## Cu (Fm-3m), Cl–Cl solute pair (both atoms on Cu lattice sites), 108-atom host supercell
r²SCAN results
remark: not checked against measurements; the two sharing one site, which wasn't tried, may be lower; the interaction reaches far, so further shells and periodic images may matter; only an order of magnitude, with no vibrational entropy
log10 of the equilibrium pairing constant (the pairs' concentration over the product of the lone atoms', all per host atom, in dilute solution at 100 °C): 9.5
log10 of the equilibrium pairing constant (the pairs' concentration over the product of the lone atoms', all per host atom, in dilute solution at 400 °C): 5.6